Computed values

bare (111)-oriented platinum surface, surface Pt atom (bonded to 9 Pt, and to Zn of the adsorbate; level with the adsorbate-free surface's top heavy atom; one of 3 alike) beside the adsorbed product of the step ZnEt2 → ZnEt* + Et*, surface coverage 0.94 nm⁻² by r2SCAN+rVV10 (remark: the program warned about the relaxation's electronic state; the product may have lower forms) → shortest bond length Pt-Pt 2.75 Å, longest bond length Pt-Pt 2.83 Å, bond length Pt-Zn (to the adsorbate) 2.58 Å